* CrAsBr (P3m1), freestanding sheet, layer count 1: rev-vdW-DF2 maximum local spin moment 2.453 μ_B
* Mg2CdZn3O6 (P31m), (10-10)-oriented surface, 9.9 Å thick film: PET-OMat-S (machine-learned potential) surface formation energy 1.07 J/m2
* Pt2Ni3, (100) film, about 8 Å thick ({211} on the underlying cubic axes), with Mn for the outermost Pt: PBEsol DOS within ~0.2 eV of E_F 1.199 states/eV per atom, spin polarization near E_F -62.36 %, maximum local spin moment 3.763 μ_B
* HfZrN2 (Pmma), Pb replacing Hf, x_Pb = 12.5%: r2SCAN DOS within ~0.4 eV of E_F 0.242 states/eV per atom
* Mg2Pt3O8 (R-3m), (0001)-oriented surface, 9.7 Å thick film: PBE theoretical direct gap E_g,dir 1.775 eV
* CoNiSi2 (P21), (100) surface, 13.2 Å film: PET-OMat-S (machine-learned potential) surface formation energy 1.66 J/m2
* bcc Sr, (001)-oriented surface, 11.7 Å thick film: r2SCAN+rVV10 DOS within ~0.2 eV of E_F 1.621 states/eV per atom
* HfWO4 (Cmmm), -1% (001) epitaxial strain, {001} in tetragonal indexing: PBE a-axis lattice constant 6.759 angstrom, b lattice parameter 6.931 angstrom, lattice constant c 3.104 angstrom
* La, (0001)-cut slab, ≈9-Å-thick layer: PBE DOS within ~0.2 eV of E_F 2.100 states/eV per atom
* rhombohedral CrBr3, freestanding sheet, thickness of 2 layers: LDA (VWN) magnetization M 0.75 μ_B/atom
* Zr2TiS3Se3 (R3), freestanding sheet, layer count 1: PBE+D3(BJ) EA 5.31 eV
* Pt3IrSi4 (Cm): PET-OMat-S (machine-learned potential) volume 15.1 Å³/atom